First-principles data

Crystal & Space group & Case & Method & Remark & Result \\
\hline
lanthanum yttriate (LaYO$_3$) & P3m1 & - & PBE & - & volume 15.2 Å³/atom \\
HfSnO$_4$ & Cmmm & +0.8% biaxial strain in the (010) plane & PBEsol & without LO-TO splitting & top optical phonon 748 cm-1 \\